According to r²SCAN+U, BaAl2VO6 (Cmc21) has a mean atomic volume of 13.3 Å³ per atom.
At the HSE06 hybrid DFT level, Li2Ra2(SO4)3 (P213) shows a mean atomic volume of 13.7 Å³ per atom.